AlCu2N2I (space group I-4m2, #119) / PET-OMAD-S (machine-learned potential) / lowest zone-centre optic mode frequency (negative when imaginary) 103.9 cm⁻¹
ZnSn2O3 (space group P21/m, #11) / PBE+D3(BJ) / lowest zone-centre optic mode frequency (negative when imaginary) 46.80 cm⁻¹
beta-tritin tetranitride / PBEsol (remark: doubtful) / lowest zone-centre optic mode frequency (negative when imaginary) 31.78 cm⁻¹
ordered Ta0.5Nb0.5N (space group Imm2, #44) / SevenNet-l3i5 (machine-learned potential) / lowest zone-centre optic mode frequency (negative when imaginary) 162.4 cm⁻¹
Ta2HfC3 (space group P-3m1, #164) / MACE-MPA-0 (machine-learned potential) / lowest zone-centre optic mode frequency (negative when imaginary) 100.8 cm⁻¹
MoZr3N4 (space group P-6m2, #187) / MACE-MPA-0 (machine-learned potential) / lowest zone-centre optic mode frequency (negative when imaginary) 69.98 cm⁻¹
Al2ZnP2I2 (space group Fmm2, #42) / PET-MAD-S 1.6+D3(BJ) (machine-learned potential) / lowest zone-centre optic mode frequency (negative when imaginary) 66.56 cm⁻¹
Zn2SeTe (space group Pmn21) / MACE-MPA-0 (machine-learned potential) / lowest zone-centre optic mode frequency (negative when imaginary) 40.84 cm⁻¹